Computed values

We ran r2SCAN+rVV10 on F_O (site 1 of 2) in CaZn2TeO6 in R3 (1 in every 24 substituted) (remark: doubtful: it includes the strain energy of another functional's geometry) and found that its energy of substitution is -0.31 eV.

When SbI3Cl8 in P-1 is calculated with HSE06@PBE, the theoretical maximum gap around the Fermi energy is 2.062 eV and the theoretical HOMO-LUMO gap is 2.062 eV.

We ran r2SCAN+D3(BJ) on Bi5SbS3Te6 in Cm and found that its unit-cell edge length a is 22.07 Å, its cell parameter along the b axis is 4.248 Å, its lattice parameter c is 11.31 Å, its volumetric mass density is 7.021 g/cm^3, its mean distance to the closest neighbouring atom is 2.935 Å and its angle between the a and c axes of the conventional cell is 115.2 degrees.

When a (101)-oriented film of MnFe2Al3 intermetallic (~8 Å slab cut parallel to the {310} planes of the cubic parent structure) is calculated with AM05, the theoretical energy gap is 0.00 eV.

When a 2D form of calcium iodide CaI2 in R-3m (2-layer stack) is calculated with HSE06+D3, the mean distance to the closest neighbouring atom is 3.145 Å, the thickness d from the bottommost to the topmost atom is 10.66 Å and the mean interlayer distance is 7.147 Å.

We ran DFT-PBEsol on zinc-blende AlP in F-43m and found that its volume per atom is 20.5 A^3/atom.

We ran DFT-PBEsol on CrIrAl2 intermetallic in Fm-3m and found that its Debye temperature derived from elastic moduli is 438.7 K.

When the (11-20) surface plane of lithium silver carbide LiAgC2 in P-6m2 (d_slab = 9.4 Å) is calculated with optB88-vdW, the valence band maximum below the vacuum level is 6.15 eV.

We ran DFT (r2SCAN) on LaInZnTe3 in P21/m and found that its electron effective mass m* is 0.24 m0.

When the (010) surface plane of Au3InSbBi in P21/m (d_slab = 8.2 Å) is calculated with DFT-PBEsol, the mean distance to the closest neighbouring atom is 2.779 Å, the vertical distance between the film's topmost and bottommost nuclei is 6.701 Å and the minimum atomic pair distance r_min is 2.673 Å.

We ran PET-OMat-S (machine-learned potential) on the zirconium titanium nitride ZrTi2N4 in Cmcm and found that its arithmetic mean of the Voigt and Reuss shear moduli is 150.7 GPa, its VRH-averaged elastic modulus E is 375.0 GPa, its Hill-averaged Poisson ratio is 0.244, its aggregate compressional wave velocity VP is 9.010 km s⁻¹, its transverse acoustic velocity vT in polycrystalline form is 5.243 km s⁻¹ and its Debye temperature derived from elastic moduli is 790.5 K.

When the (100) surface of V2WSi2 in P4/mbm (19.3 Å film) is calculated with DFT (r2SCAN), the density of states within about 0.2 eV of the Fermi energy is 0.687 states/eV per atom.

When the (11-20) surface plane of PtCu2Al2 intermetallic in P3m1 (d_slab = 8.1 Å) is calculated with DFT (r2SCAN), the E_vac − EF is 4.75 eV.

When a neutral Sr-on-Ca antisite in Sr3Ca2Sb3 in P63/mcm (32-atom cell, from the pure elements) is calculated with DFT (r2SCAN), the E_f is -0.08 eV.

We ran WC on CuAu3Li16 intermetallic in I4/m and found that its theoretical energy gap is 0.00 eV.

We ran HISS on the (11-20) surface plane of Co5Pd3 intermetallic in P3m1 (d_slab = 5.2 Å) (remark: doubtful: the run may have ended in a false, metastable or unconverged electronic or spin state) and found that its net magnetization is 1.43 μB/atom.

We ran HISS on the (101) surface of Pd5Zn4Al in P4/mmm (9.0 Å film) and found that its theoretical energy gap is 0.00 eV.

We ran B1WC on P_S in palladium platinum sulfide PdPt3S4 in P42/m (1 in every 16 substituted) (remark: doubtful) and found that its total spin moment ms of the cell is 0.250 μB and its maximum site-projected spin moment is 0.067 μB.

When the (11-20) surface of AuIn2Sn2Sb in R-3m (8.1 Å film) is calculated with HSEsol (remark: doubtful: it includes the strain energy of another functional's geometry), the surface energy is 0.49 J/m².

We ran hybrid DFT (HSE06) on Sc6Ga2N in Fm-3m and found that its density of states within about 0.2 eV of the Fermi energy is 0.764 states/eV per atom.

We ran DFT (LDA) on a neutral Ga vacancy in InGaAlP3 in P21 (24-atom cell, from the pure elements) (remark: doubtful: it includes the strain energy of another functional's geometry) and found that its E_f is 4.43 eV.

When a sheet of Cu2Te in Cmcm (1 layer) is calculated with rVV10, the formation energy from the elements is 0.15 eV atom⁻¹.

We ran DFT (r2SCAN) on Ta_Ti (site 2 of 2) in CaTi3Bi4 intermetallic in Fmmm (1 in every 12 substituted) and found that its density of states within about 0.4 eV of the Fermi energy is 0.424 states/eV per atom.

When Mg4Co3IrSn4 intermetallic in I-42m is calculated with PBEsol+DMFT, the theoretical energy gap is 0.00 eV.